First-principles data

formula, space group, case, functional, remark, result
VTiCN, Cm, -, MACE-MPA-0 (machine-learned potential), -, volume 9.3 Å³ per atom
TiGe, Fm3̄m, -, LDA, -, elastic constant C44 7.70 GPa; Poisson's ratio (Hill average) 0.379
MgPbO₂, Amm2, -, LDA, doubtful: it includes the strain energy of another functional's geometry, energy of formation -1.80 eV per atom
chalcopyrite ZnSiAs2, I-42d, "-3% biaxial strain in the (100) plane, other dimensions held", PBEsol, -, hole mass (harmonic mean over directions) 0.167 m_e; energy relative to the unstrained cell 24.52 meV/atom